First-principles data

Calculations on an O atom (bonded to 3 Ga; 2.55 Å from the defect) at interstitial H (charge -1; as H on metal; nearest metals In at 1.8 Å, Ga at 2.1 Å, Ga at 2.6 Å, Ga at 2.8 Å and Ga at 2.8 Å) in amorphous InGaZnO₄ generated with a cooling rate of 3 K/ps with r²SCAN (remark: not checked against measurements; a learned potential made the glass; usually not the lowest form at this charge; includes a lasting rearrangement of the glass; without the cell's charged background, about 0.2 eV higher per unit of positive charge; with the core hole its sign may differ) yield an initial-state oxygen 1s core-electron binding energy minus its mean value in the film without defects of 0.11 eV and an initial-state O 1s core-level binding energy shift relative to the same atom in the defect-free structure of -0.40 eV.